DFT results

[r²SCAN] C1-structure CoSi2(111) with Si termination and one Ru adatom per simulation cell, cut with its top layer 0.77 Å above the next (Co) layer, 147 Å² surface cell: d_Co-Ru (mean, added atom–substrate bonds) = 2.58 Å, d_Si-Ru (mean, added atom–substrate bonds) = 2.34 Å